Computed values

BeAg2GeTe4 (I-42m), in the unit cell of BeAg2SnTe4 by v2-sregTM → DOS within ~0.2 eV of E_F 0.211 states/eV per atom
intermetallic FeCu2In4 (I4/mmm) by LDA (remark: not the ground state; doubtful: the run may have ended in a false, metastable or unconverged electronic or spin state) → DOS within ~0.2 eV of E_F 0.781 states/eV per atom, maximum local spin moment 0.000 Bohr magnetons
intermetallic TiNiAl2 (Cmcm) by r2SCAN+rVV10 (remark: doubtful: the average over energy may be far from the value at the Fermi level itself, and can even change the other way) → DOS within ~0.2 eV of E_F 0.514 states/eV per atom
Ti3InAl2 (P4/mmm) by HISS → DOS within ~0.2 eV of E_F 0.445 states/eV per atom
ordered NiGe0.5Si0.5 (Pmc21) by r2SCAN+rVV10 → DOS within ~0.2 eV of E_F 0.248 states/eV per atom
HfIr2Cu (I4/mmm) by optB88-vdW → DOS within ~0.2 eV of E_F 0.720 states/eV per atom, mean carrier speed at the Fermi energy 4.024 10⁵ m/s
intermetallic WRh (Pmma), under biaxial strain of +1.2% in the (010) plane by r2SCAN+SOC → DOS within ~0.2 eV of E_F 0.723 states/eV per atom, mean carrier speed at the Fermi energy 5.083 10⁵ m/s, total energy per atom referenced to zero strain 8.656 meV per atom, average in-plane normal stress (+ tensile, − compressive) 7.735 GPa
PbSi3Ge4 (Pm) by LDA → DOS within ~0.2 eV of E_F 0.040 states/eV per atom